{"compound": "orthorhombic K3SmSb2", "space_group": "Ibam", "method": "HSEsol", "calculated density [g cm⁻³]": 3.38, "signed distance to the hull of all other phases (positive above) [meV atom⁻¹]": 54}
{"compound": "monoclinic NaCu2F6", "space_group": "C2/m", "method": "r2SCAN meta-GGA", "calculated energy gap [eV]": 0.21}